Calculated properties

| formula | space group | system | functional | remark | result |
|---|---|---|---|---|---|
| LaFe₂SiP | #107 | - | GGA-PBEsol | - | density of electronic states g(E) within roughly 0.2 eV on either side of the Fermi level 0.589 states/eV per atom; Hill-averaged shear modulus G_H 91.05 GPa; Young's modulus E in the Hill approximation 221.8 GPa; elastic tensor component C11 286.8 GPa; elastic tensor component C12 99.32 GPa; elastic tensor component C13 86.43 GPa |
| AsNO | #9 | keeping the PNO lattice | HSE | - | theoretical band gap E_g 4.20 eV |
| WCu₃ | #221 | keeping the WRu₃ lattice | AM05 | - | magnetic moment 0.27 μB/atom |
| MgYAuGa | #216 | uniaxial strain ∥ [110]: -1% | TM | doubtful | density of electronic states g(E) within roughly 0.2 eV on either side of the Fermi level 0.332 states/eV per atom; Fermi-surface average of v_F 8.217 10⁵ m/s |
| LaLuCu₂O₂S₂ | #99 | - | MACE-MPA-0+D3(BJ) (machine-learned potential) | without LO-TO splitting | highest Γ-point phonon frequency 490 cm⁻¹ |
| Ga5AsSb4 | R3m | - | GGA-PBEsol | - | elastic tensor component C33 110.0 GPa; elastic tensor component C44 28.97 GPa; Poisson's ratio (Voigt–Reuss–Hill average) 0.254; Vickers hardness (empirical model) 4.816 GPa; aggregate compressional wave velocity V_P 4.185 km/s; transverse acoustic velocity v_T in polycrystalline form 2.402 km/s |
| HfRhNiCu | Pmmm | - | GAM | - | formation energy from the elements -0.47 eV atom⁻¹ |
| Ca₃AlO | #221 | uniaxial strain ∥ [110]: +0.5% | DFT-LDA | doubtful: the k-mesh, or the interpolation on it, may be too coarse; without LO-TO splitting | highest Γ-point phonon frequency 313 cm⁻¹ |
| TiPt6Pd | P4/mmm | -1% biaxial strain in the (001) plane | GGA-PBEsol | - | lowest optical-branch frequency at the BZ center (negative for an imaginary mode) 86.51 cm⁻¹ |
| La₂Pd₂GaAs | #187 | - | GGA-PBEsol | - | basal-plane resistivity scaling figure of merit (ρ_0λ) 17.48 10⁻¹⁶ Ω m²; bulk resistivity × MFP, c direction 17.26 10⁻¹⁶ Ω m²; Poisson's ratio (Voigt–Reuss–Hill average) 0.388; aggregate compressional wave velocity V_P 3.885 km/s; transverse acoustic velocity v_T in polycrystalline form 1.660 km/s; Debye temperature from elastic constants 199.0 K |
| TiMo₂Al | #40 | - | WC | - | density of electronic states g(E) within roughly 0.2 eV on either side of the Fermi level 1.092 states/eV per atom |
| CaPtSiGe₂ | #107 | (110) plane strained biaxially by +2.4% | DFT-LDA | - | density of electronic states g(E) within roughly 0.2 eV on either side of the Fermi level 0.324 states/eV per atom; strain-induced change in total energy 8.386 meV per atom; mean in-plane stress (negative in compression) 3.008 GPa |